formula & space group & case & functional & remark & result \\
\hline
SiTa$_{2}$ & #140 & unsupported Ø 0.45 nm nanowire with [100] axial orientation, made, wire stoichiometry Ta$_{4}$Si$_{2}$, 6 atoms in the 1D unit cell, temperature 300 K, axial current flow & DFT-r2SCAN & not checked against measurements & ballistic conductance (Fermi level shifted by -0.2 eV) 2.00 G₀; ballistic conductance (Fermi level shifted by -0.1 eV) 2.04 G₀; ballistic conductance (Fermi level shifted by +0.1 eV) 2.18 G₀; ballistic conductance (Fermi level shifted by +0.2 eV) 2.92 G₀ \\
a-InGaZnO (In:Ga:Zn = 5:1:3) & - & O atom (bonded to 3 In and 1 Zn; to 4 In without the defect; 3.66 Å from the defect) at interstitial H (charge +1; as a hydroxyl; nearest metals Zn at 2.6 Å, In at 2.6 Å, In at 2.7 Å, In at 2.7 Å and In at 2.8 Å) & DFT-r2SCAN & not checked against measurements; a learned potential made the glass; without the cell's charged background, about 0.2 eV higher per unit of positive charge; with the core hole its sign may differ & initial-state O 1s binding-energy shift (relative to its element's mean in the defect-free film) -0.02 eV; initial-state O 1s binding-energy shift (relative to the same atom without the defect) -0.05 eV \\
hydroxylated (001) face of monoclinic-phase HfO$_{2}$ bearing 7.6 bridging OH groups per square nanometer & - & surface O atom (bonded to 2 Hf, and to Hf of the adsorbate; 0.1 Å below the adsorbate-free surface's top heavy atom; O-Hf 2.13 to 2.15 Å, O-adsorbate Hf 2.00 Å) beside the adsorbed product of the step O-H* + O-Hf(NMe2)3* → (O)2Hf(NMe2)2* + HNMe2 (earlier: Hf(NMe2)4 binds at O-H and loses NMe2 as HNMe2), coverage 0.95 × 10¹⁴ cm⁻² & r2SCAN on r2SCAN+rVV10 geometries & the product may have lower forms & Bader charge of O (ground state) -1.31 e; Bader charge of O (with the core hole, counting its charge) -0.79 e \\
amorphous In-Ga-O with In:Ga = 2:1 & - & O atom (bonded to 4 In at 2.10 to 2.25 Å), pristine structure from quench run 6 & r2SCAN with semicore states & such values missed their lab check; a learned potential made the glass & quadrupole coupling C_Q of ¹⁷O 1.89 MHz \\
reaction Ru(C6H6)(chd)* → Ru(chd)* + C6H6* on Ru(10-15) & - & chd: 1,3-cyclohexadiene & rev-vdW-DF2 & this method missed its lab check; an adsorbate's ring lies on the surface, and has nearly left its metal; no saddle, as the path falls straight to the products & energy of the proposed path's top above the adsorbed reactant 0.12 eV \\
clean Rh(111) & - & C atom (in C5H5Co; bonded to H, 2 C and Co; one of 5 alike) of the adsorbed product of the step Co(C5H5)(CO)* → Co(C5H5)* + CO* (earlier: CoCp(CO)2 dissociates at its bond to CO), coverage 1.01 × 10¹⁴ cm⁻² & r2SCAN ΔSCF on r2SCAN+rVV10 geometries & its lab check passed, but had no case like this; may be in another magnetic state; the product may have lower forms & core-level C 1s binding energy (from the Fermi level, calibrated to one measured line) 283.94 eV \\
4-atom Fe nucleus on an Ir(111) substrate & - & unreacted with the surface & RPBE & the same calculation in r2SCAN+rVV10 missed its lab check & energy of the heaped or upright form less the flat-lying form 0.84 eV \\
polar orthorhombic (Pca21) ZrO$_{2}$ with Y on 6.25% of the cation sites and Mo on 3.12% of the cation sites & - & unstressed, disorder represented by a single Zr$_{29}$Y$_{2}$MoO$_{64}$ quasirandom cell & r2SCAN+rVV10 & - & effective coordination number of O 3.3; mean bond length of O 2.138 Å \\
an α-In2Se3-type monolayer of AlGaTe3 (Te-Al-Te-Ga-Te from the bottom) & - & the polar form is the one with its fourfold metal below, in a form that is polar, but stacked as AbBaC, on its own relaxed lattice & DFT-PBEsol & not checked against measurements; rough, as the gap is nearly or fully closed; the gap closes away from the polar form, so it's sensitive to the k-mesh; the polar form is unstable & energy relative to the polar form 2.85 meV per 5-atom cell \\
OZn & - & Al substituting for Zn next to Mg substituting for Zn, charge +1, Cs symmetry, local vibrational mode: the 6th highest of 9, in a phonon gap & DFT-r2SCAN & - & share of the mode's kinetic energy (on an O 1.79 Å from the defect's Al, the lower in share of 2 such) 0.03; angle of the motion from the c axis (for the defect's Mg) 90 degrees \\
the reaction AlH2(Cp)* → AlH(Cp)* + H* on Al/Cu-terminated η2-CuAl(001) (axes b < c < a) & - & - & rev-vdW-DF2 & this method puts whole depositions too far uphill & reaction energy (each species adsorbed separately) 0.23 eV \\
gaseous CH2BrI & - & name: bromoiodomethane & binary-encounter-Bethe (BEB) theory on G0W0 levels//ωB97X-D3(BJ) & not checked against measurements & total electron-impact ionization cross section at 70 eV 12.5 Å²; total electron-impact ionization cross section at 100 eV 11.6 Å²; total electron-impact ionization cross section at 200 eV 8.56 Å²; total electron-impact ionization cross section at 500 eV 4.76 Å²; total electron-impact ionization cross section at 1000 eV 2.82 Å² \\